Compound  Symmetry  Method  Mean electronic relative permittivity  Long-wavelength refractive index (mean over directions)
Na2YAgI5Br  P1  r²SCAN  3.566  1.888
K4Ca4BiAs3  I4mm  r²SCAN  5.450  2.334